First-principles data

tetragonal barium iridium silver nitride Ba₂IrAgN [P4/mmm] by r2SCAN+rVV10 => Re(ε) at 633 nm -2.8, imaginary part of the dielectric function at 633 nm 12
cubic ZrCoNi₄ intermetallic [F-43m] by r²SCAN => colour parameter L* 82, CIELAB a* 3, CIELAB b* (+ yellow, − blue) 9, chroma C* 9
Tb3Co2Ge4 [C2/m] by r²SCAN => C46 8.8 GPa
hexagonal Hf₃RhAu₂Al₃ intermetallic [P-62m] by r²SCAN => cell volume per atom 17.7 Å³/atom
UO2F2 [R-3m] by r2SCAN+rVV10 => bulk modulus 43 GPa
ZrPtP [P-6m2] by r²SCAN => minimum platinum–phosphorus bond distance d_min 2.31 Å, minimum zirconium–platinum bond distance d_min 2.95 Å
AgMo6Br13 [P-1] by r2SCAN+U+rVV10 => formation energy per atom -0.49 eV atom⁻¹
monoclinic Bi₂SbSc₆Se₃ [C2/m] by r²SCAN => C11 162 GPa, C12 30.8 GPa, C13 32.6 GPa, C22 127 GPa, C23 61.1 GPa, C33 131 GPa